crystal & system & method & remark & Bader charge of the reacting Cl atom at the transition state [e] \\
\hline
(0001) surface of ruthenium carrying 4.0 Cl per nm² on the terrace & etch step *RuCl + *Cl → RuCl2(g) (the Ru is an adatom, and takes Cl from the terrace), 1.01 nm^2 surface supercell & r2SCAN+rVV10 & - & -0.46 \\
bare Mo(110) & reaction MoO2Cl2 → MoO2Cl* + Cl* at a full inhibitor layer of trichloro(propyl)silane (bound by Si(nPr)Cl3 → SiC3H7* + 3 Cl*; 2.0 per nm²), 1.54 nm² cell & r2SCAN+rVV10 & the inhibitors move aside, over an unknown barrier & -0.61 \\